DFT results

Calculations on (100) cleavage through a layer of substitutional Fe on Mo sites in Mo in Im-3m (Γ_Fe = 2.52 nm⁻² (1 per 4 primitive 2D cells), cell charge q = 0, cleaved between atomic planes spaced by 1.58 Å) with r2SCAN meta-GGA (remark: this method missed its lab check; not fully relaxed; r2SCAN probably overstates the clean faces' magnetism) yield a change in the relaxed work of separation per Fe atom (its segregation energy from the crystal to the new surface, negative if it embrittles) of -0.95 eV and a relative change in the relaxed work of separation (from the pure crystal's) of -5.6 %.